Simulation summary

Crystal, Space group, System, Functional, Result
chalcopyrite zinc silicon phosphide(110) surface, -, -, r²SCAN+rVV10, γ_surf 1.1 J/m²
NiAs-type scandium monotelluride(10-10) surface, -, -, PBEsol, γ_surf 0.7 J/m²
Co10Ge3O16, R-3m, temperature: 300, "Boltzmann equation in PET-OMat, on a structure that the potential relaxed and DFT didn't", average phonon linewidth as a percentage of frequency at 300 K from a BTE calculation with a machine learning potential (MLP) 2.58 %; off-diagonal share of the lattice thermal conductivity at 300 K in an MLIP-based BTE calculation 8.10 %; MLIP-BTE ratio of four-phonon to total scattering for heat-conducting modes at T = 300 K 5.8 %; thermal-conductivity-weighted median phonon mean free path at 300 K from the BTE with a machine-learning interatomic potential 66.0 nm
CuCrF6, R-3, -, r2SCAN, incompressibility 54 GPa
NdCu2Ge2(112) surface, I4/mmm, -, r2SCAN, γ_surf 1.3 J/m²
BiTeI, P3m1, -, r²SCAN+rVV10, average volume per atom 38 Å^3/atom
Sr5ZnTl4, P4/mmm, -, r2SCAN, incompressibility 30 GPa
Sc5Sb3, P6_3/mcm, -, "r²SCAN, with independent particles", Im(ñ) of the film at 365 nm 2.22; Re(ñ) of the film at 365 nm 2.80